DFT results

1. C14H12F4Br2N2 (space group P21/c): r2SCAN+D3(BJ) (remark: doubtful: the cell isn't fully relaxed) me* 2.70 m_e
2. ordered Cu2ZnSi0.5Ge0.5Se2Te2 (space group Amm2): HLE16 (remark: doubtful: the gap is so narrow that the bands may be inverted) me* 0.14 m_e
3. GaAl2N3 (space group P3m1): GLLB-SC me* 0.27 m_e
4. Al6MoO12 (space group R-3): r²SCAN (remark: doubtful) me* 6.67 m_e
5. Ba2LaSbO6 (space group Fm-3m): r²SCAN me* 0.54 m_e
6. ordered In0.2Al0.8P0.2Sb0.8 (space group R3m): HLE16 (remark: doubtful: the gap is so narrow that the bands may be inverted) me* 0.09 m_e
7. C6H3Cl3 (space group C2/c): rVV10 (remark: doubtful) me* 1.13 m_e
8. Be3Zn3Se4Te2 (space group P3m1): PBEsol me* 0.17 m_e
9. Pb4H6Cl10Si4 (space group P-1): r2SCAN+D3(BJ) me* 1.01 m_e
10. C4H8N10O8 (space group P-1): HSE06+D3(BJ) (remark: doubtful) me* 4.27 m_e
11. Li2CaPbCl6 (space group R3), +3% uniaxial strain along [0001]: PBEsol me* 1.12 m_e
12. RbKP6 (space group I422): MGGAC me* 0.71 m_e